DFT results

When orthorhombic BaMgAg (Pnma) is calculated with DFT (r2SCAN), the density of states within about 0.4 eV of the Fermi level is 0.672 states/eV per atom. We ran OFR2 on a neutral vacancy on the Cd sublattice (site 2 of 3) in rhombohedral cadmium(II) sulfide (R3m) (24-atom cell, S-rich) (remark: doubtful: it includes the strain energy of another functional's geometry) and found that its formation energy is 2.76 eV. We ran PET-MAD-S 1.6 (machine-learned potential) on orthorhombic SrCaInN (Cmcm) and found that its volume is 24.4 Å³/atom. When InTaO3 (C2/m) is calculated with DFT (r2SCAN), the formation energy is -2.41 eV/atom.